BaAgSi2 (space group Cmcm) / r2SCAN meta-GGA / C$_{abs}$/V of a small sphere in water (400–700 nm) 15 μm²/μm³ / C$_{abs}$/V of a small sphere in water (700–1350 nm) 8.6 μm²/μm³
monoclinic Sc$_2$Au$_2$SnSi (space group Pm, monoclinic) / r2SCAN meta-GGA / average volume per atom 21.0 Å3/atom
monoclinic Y$_6$C$_2$Se$_2$S (space group C2/m, monoclinic) / r2SCAN meta-GGA / resistivity–mean free path product along the worst axis 47.2 ×10⁻¹⁶ Ω m²
K2Cu3RuF12 (space group R-3m) / r2SCAN+U / average Bader charge of K 0.94 e / average Bader charge of Cu 1.45 e / average Bader charge of Ru 2.19 e / average Bader charge of F -0.70 e